* β-Si3N4 in P63/m, Si on N's site next to a vacancy of N, charge 0, on the N site with 3 Si at 1.73 Å and the N site with 3 Si at 1.73 to 1.74 Å, atom: N with 3 Si at 1.72 to 1.73 Å, 4.9 Å from the defect: PBEsol ΔSCF on r2SCAN geometries (remark: such values missed their lab check) N 1s binding energy shift with respect to the corresponding site in the pristine bulk -0.12 eV, ΔE$_B$(N 1s) relative to the perfect-crystal N site average -0.03 eV
* Al$_{0.25}$Ga$_{0.75}$N/Si$_3$N$_4$ heterostructure formed on the polar surfaces of Al$_{0.25}$Ga$_{0.75}$N, N atom (bonded to 4 Ga at 1.94 to 1.96 Å; 5.9 Å into the Al0.25Ga0.75N from the interface at the N face (000-1) of Al0.25Ga0.75N) in a stack: HSE06 ΔSCF (remark: atoms' shifts narrowly missed their lab check; one small model of the interface) N 1s core-level shift with respect to the mean binding energy in the Al$_{0.25}$Ga$_{0.75}$N interior 0.10 eV
* α-cristobalite SiO$_2$(101) slab with single (Q3) silanols at a coverage of 4.9 nm⁻², N atom (in a molecule with no bond to the surface; bonded to 2 C and Si; accepting an H bond from O) of intact adsorbed SiH3(NiPr2), adsorbate coverage of 0.61 per nm²: r2SCAN ΔSCF on r2SCAN+rVV10 geometries (remark: not checked against measurements) ΔE$_B$(N 1s) relative to gaseous SiH$_3$(NiPr$_2$) (reference N bound to 2 C and Si) 0.48 eV, initial-state part of the N 1s shift (relative to N bonded to 2 C and Si in gaseous SiH3(NiPr2)) 1.23 eV, final-state (screening) part of the N 1s shift (relative to N bonded to 2 C and Si in gaseous SiH3(NiPr2)) -0.75 eV
* p(2×2)-O/Ir(111) (0.25 ML, fcc hollow), N atom (bonded to 2 C and Zr, and to Ir of the surface; one of 2 alike) of intact adsorbed Zr(NMe2)4, adsorbate coverage of 0.98 per nm²: r2SCAN ΔSCF on r2SCAN+rVV10 geometries (remark: not checked against measurements) N 1s binding energy shift relative to N bonded to 2 C and Zr in gas-phase Zr(NMe2)4, with the work function of the adsorbate-free surface added 0.57 eV, initial-state part of the N 1s shift (relative to N bonded to 2 C and Zr in gaseous Zr(NMe2)4, after adding the adsorbate-free surface's work function) 2.98 eV, final-state (screening) part of the N 1s shift (relative to N bonded to 2 C and Zr in gaseous Zr(NMe2)4, after adding the adsorbate-free surface's work function) -2.41 eV
* cuprite (Cu$_2$O), defect pair of nitrogen substituting for oxygen and a hydrogen interstitial ($\mathrm{N_{O}}$–$\mathrm{H_{i}}$), charge 0, atom: N with 1 H at 1.05 Å and 4 Cu at 1.84 to 1.92 Å, part of the defect: PBEsol ΔSCF on r2SCAN geometries (remark: such values missed their lab check) N 1s core-level binding energy shift relative to substitutional N on the O site in charge state -1 1.90 eV
* wurtzite GaN in P63mc, P on N's site next to interstitial Ga, charge +1, atom: N with 5 Ga at 1.99 to 2.18 Å, 2.2 Å from the defect: HSE06 ΔSCF on r2SCAN geometries (remark: such values missed their lab check) N 1s core-level shift (CLS) referenced to the ideal bulk crystal 0.76 eV
* amorphous Al$_2$O$_3$ with 7.2 OH groups/nm², N atom (in C12H33HfN4; bonded to 2 C and Hf; one of 3 alike) of reacted Hf(NEtMe)4 (turned into C12H33HfN4 (with H from the slab, on O)), adsorbate coverage of 0.45 per nm²: r2SCAN ΔSCF on r2SCAN+rVV10 geometries (remark: not checked against measurements; one small patch, and a learned potential made the glass; the surface is metastable, as it has a lower form; other products may be lower) ΔBE(N 1s) relative to N bonded to 2 C and 1 Hf in Hf(NEtMe)4(g) 0.15 eV, N 1s core-level shift in the initial-state approximation, referenced to N bonded to 2 C and one Hf in the free Hf(NEtMe)4 molecule 0.73 eV, screening contribution to the N 1s binding energy shift with respect to N bound to 2 C and Hf in gaseous TEMAH -0.58 eV
* amorphous HfO$_2$ with 6.7 OH groups/nm², N atom (in C8H25HfN4; bonded to H, 2 C and Hf; donating an H bond to O) of reacted Hf(NMe2)4 (turned into C8H25HfN4 (with H from the slab, on Hf and O)), adsorbate coverage of 0.84 per nm²: PBEsol ΔSCF on r2SCAN+rVV10 geometries (remark: not checked against measurements; one small patch, and a learned potential made the glass; other products may be lower) N 1s XPS peak shift in binding energy, with N bonded to 2 C and one Hf in vapor-phase Hf(NMe2)4 set to zero 1.30 eV
* GaN/Si$_3$N$_4$ heterostructure formed on the polar surfaces of GaN, N atom (bonded to 3 Si at 1.69 to 2.14 Å; 2.7 Å from the defect's centre; 3.4 Å into the amorphous Si3N4 from the interface at the Ga face (0001) of GaN) at an N vacancy (charge -1; 3.7 Å into the amorphous Si3N4 from the interface at the Ga face (0001) of GaN) in a stack: r2SCAN ΔSCF on HSE06 geometries (remark: atoms' shifts narrowly missed their lab check; one small model of the interface; includes a wider rearrangement of the stack; atoms move off their sites; includes this model's interface dipole; not converged with the cell's size) E$_B$(N 1s) − ⟨E$_B$⟩(N 1s inside defect-free GaN) -1.31 eV
* wurtzite AlN, nitrogen self-interstitial ($\mathrm{N_{i}}$), charge -3, atom: N with 5 Al at 1.78 to 2.03 Å, part of the defect: PBEsol ΔSCF on r2SCAN geometries (remark: such values missed their lab check) N 1s core-level shift (CLS) referenced to the ideal bulk crystal -3.53 eV
* monoclinic ZrHfO$_4$ in Pc, nitrogen interstitial ($\mathrm{N_{i}}$), polar orthorhombic phase, Hf and Zr in alternate (001) planes, charge +3, atom: N with 3 O at 1.43 Å, 2 Hf at 2.26 to 2.38 Å and 1 Zr at 2.93 Å, part of the defect: PBEsol ΔSCF on r2SCAN geometries (remark: such values missed their lab check) N 1s core-level binding energy shift relative to substitutional N on the O site in charge state -1 9.17 eV
* p(2×2) asymmetric-dimer reconstruction of clean Si(100), N atom (bonded to 2 C and Si, and to Si of the surface; one of 2 alike) of intact adsorbed SiH(NMe2)3, adsorbate coverage of 0.85 per nm²: r2SCAN ΔSCF on r2SCAN+rVV10 geometries (remark: not checked against measurements; at best metastable, as a reacted form is lower) N 1s XPS chemical shift vs. gas-phase SiH[N(CH3)2]3 (N bonded to 2 C and Si) 2.18 eV, initial-state shift ΔE$_{init}$(N 1s) relative to N bonded to 2 C and Si in a free SiH(NMe2)3 molecule 4.38 eV, final-state (screening) part of the N 1s shift (relative to N bonded to 2 C and Si in gaseous SiH(NMe2)3) -2.20 eV
* orthorhombic Si$_2$N$_2$O in Cmc2$_1$, defect pair of aluminum substituting for silicon and a vacancy on the oxygen sublattice ($\mathrm{Al_{Si}}$–$\mathrm{V_{O}}$), charge -1, atom: N with 2 Si at 1.69 Å and 1 Al at 1.85 Å, 1.9 Å from the defect: r2SCAN ΔSCF (remark: such values missed their lab check) N 1s core-level shift (CLS) referenced to the ideal bulk crystal -1.57 eV, initial-state contribution to the N 1s core-level shift relative to the perfect crystal -1.46 eV, ΔE$_B$(N 1s) due to final-state effects (vs. the pristine host) -0.11 eV
* Ru(0001), with a quarter layer of O in hcp hollows (2×2), N atom (in C4H12N2Si; bonded to 2 C and Si, and to Ru of the surface) of reacted SiH2(NMe2)2 (split into C4H12N2Si (on O and Ru) and 2 × H (on Ru)), coverage 0.99 per nm²: RPBE ΔSCF on r2SCAN+rVV10 geometries (remark: not checked against measurements; other products may be lower) core-level N 1s binding-energy shift (relative to N bonded to 2 C and Si in gaseous SiH2(NMe2)2, after adding the adsorbate-free surface's work function) -0.20 eV
* clean CoSi$_2$(111) surface with Si–Co–Si trilayer termination, N atom (in C6H18N3Sn; bonded to 2 C and Sn, and to Si of the surface; one of 2 alike) of reacted Sn(NMe2)4 (split into C6H18N3Sn (on Co and Si) and C2H6N (on Si)), adsorbate coverage of 0.91 per nm²: r2SCAN ΔSCF on r2SCAN+rVV10 geometries (remark: not checked against measurements; other products may be lower) N 1s binding energy shift with respect to N bound to 2 C and one Sn in gas-phase TDMASn after adding the work function of the adsorbate-free surface 0.77 eV, initial-state N 1s binding-energy shift vs. N bound to 2 C and Sn in Sn(NMe2)4(g), with the adsorbate-free surface's work function added 3.11 eV, final-state (screening) part of the N 1s shift (relative to N bonded to 2 C and Sn in gaseous Sn(NMe2)4, after adding the adsorbate-free surface's work function) -2.34 eV
* clean Rh(111), N atom (bonded to N) of intact adsorbed N2, adsorbate coverage of 1.01 per nm²: PBEsol ΔSCF on r2SCAN+rVV10 geometries (remark: not checked against measurements) ΔE$_B$(N 1s) vs. N bonded to N in N$_2$(g), Φ of the adsorbate-free surface added -5.69 eV
* bare amorphous InGaZnO4, N atom (bonded to 2 C and Ti, and to Ga of the surface) of intact adsorbed Ti(NMe2)4, coverage 0.86 per nm²: PBEsol ΔSCF on r2SCAN+rVV10 geometries (remark: not checked against measurements; one small patch, and a learned potential made the glass; at best metastable, as a reacted form is lower) N 1s binding energy shift relative to N bonded to 2 C and Ti in gas-phase TDMAT 1.14 eV
* clean W(110), N atom (bonded to H and 2 Si, and to W of the surface) of intact adsorbed SiMe3(NHSiMe3), adsorbate coverage of 0.88 per nm²: RPBE ΔSCF on r2SCAN+rVV10 geometries (remark: not checked against measurements; at best metastable, as a reacted form is lower) core-level N 1s binding-energy shift (relative to N bonded to H and 2 Si in gaseous SiMe3(NHSiMe3), after adding the adsorbate-free surface's work function) 0.15 eV